DFT results

B for Si in the film (site 8, with 6 Ti and 2 Si as neighbours) at a contact of amorphous Ti0.50(Si,Ge)0.50 on Si0.5Ge0.5, sample 4 was studied in HSE06+SOC, where its E_seg relative to the bulk equals -0.31 eV and its electron barrier height shift equals -0.03 eV.

silicon contacted by amorphous Ti0.50Si0.50 (sample 14) with P in place of Si at site 4 of plane 5 (4 neighboring Si atoms) was studied in HSE06 (VASP, unrelaxed), where its E_seg relative to the bulk equals -0.11 eV and its electron barrier height shift equals -0.836 eV.

Within r2SCAN (our DFT code, unrelaxed, spin orbit: False), interstitial Sb in the amorphous film of an a-Ti0.50Si0.50/Si contact (site 1, 4 Ti and 5 Si neighbors, sample 23) is found to have an E_seg relative to the bulk of 0.2 eV and an electron barrier height shift of -0.171 eV.

As_Si at the a-Ti0.50(Si,Ge)0.50/Si0.5Ge0.5 contact (sample 7, plane 3, site 1, neighbours: 3 Ge, 1 Si) was studied in HSE06+SOC, where its E_seg relative to the bulk equals -0.68 eV and its electron barrier height shift equals -0.959 eV.

B in a void on the film side of the a-Ti0.50Si0.50/Si interface (wide sample 8, site 1, coordinated by 2 Ti and 4 Si) was studied in r2SCAN (VASP, relaxed, k points: 3), where its E_seg relative to the bulk equals -0.4 eV, its electron barrier height shift equals 0.021 eV and its dopant-induced volume change equals 4.18 Å3.

Within r2SCAN (VASP, relaxed, k points: 3), Ga substituting for Ge in the amorphous Ti0.50(Si,Ge)0.50 contact film on Si0.5Ge0.5 (site 15 with 6 Ti, 1 Ge and 1 Si neighbors, wide sample 3) is found to have an E_seg relative to the bulk of -0.17 eV, an electron barrier height shift of 0.002 eV and a dopant-induced volume change of -1.10 Å3.